Formula	Space group	Method	CIELAB lightness L*	a* (CIELAB colour)	CIE 1976 b* coordinate	Chroma in the CIE L*a*b* colour space
Hf₂S₃	R3̄, No. 148	DFT-r2SCAN	58	24	19	31
Zr5PtSb3	P63/mcm	DFT-r2SCAN	76	2	8	8
YNiRh₂	R3̄m, No. 166	DFT-r2SCAN	84	4	4	5
V₂WIr₃	P4/mmm, No. 123	DFT-r2SCAN	82	-2	-2	3
LaNi₂Ge₂	I4/mmm, No. 139	DFT-r2SCAN	70	1	1	1
Y4IrPd3	P4/mmm	DFT-r2SCAN	75	4	14	15
MgRhPdZn	F4̄3m, No. 216	DFT-r2SCAN	79	-3	4	5
YNi₃P₂	C2/m, No. 12	DFT-r2SCAN	74	0.00	6	6
Y₂Ag₃Al₅	Ibam, No. 72	DFT-r2SCAN	74	2	-2	2
Hf₃Ga₄	Cmcm, No. 63	DFT-r2SCAN	76	-1	6	6
Sc₂MgRh₄Ga	P4/mmm, No. 123	DFT-r2SCAN	75	10	7	12
CeMgTl	P6̄2m, No. 189	DFT-r2SCAN	81	-1	4	4
Ba3Au2As4	C2/m	r²SCAN+rVV10	68	-2	-1	2
Ca2Pd3Ga4Al	P-4m2	DFT-r2SCAN	85	5	12	13
Ba₂SrBi₂	P4/mbm, No. 127	r²SCAN+rVV10	68	-1	-4	4
ScFe4B2	Cmmm	DFT-r2SCAN	79	0.00	2	2
Ta5Ru6Cu	Immm	DFT-r2SCAN	78	0.00	-4	4
YMg₃Pt₂	Pmc2₁, No. 26	DFT-r2SCAN	83	-2	6	6
Sc₃PtIn₂	Cmmm, No. 65	DFT-r2SCAN	76	-1	2	2
Ni₄In₂N	I4/mmm, No. 139	DFT-r2SCAN	72	5	-2	6
SrMgZn2	P63/mmc	DFT-r2SCAN	79	8	1	8
SrAg₃Au₉	C2/m, No. 12	DFT-r2SCAN	86	0.00	18	18
Ca₅Au₂Zn	I4/mcm, No. 140	DFT-r2SCAN	89	-1	1	2
MnRhPdZn	F4̄3m, No. 216	DFT-r2SCAN	79	-1	1	2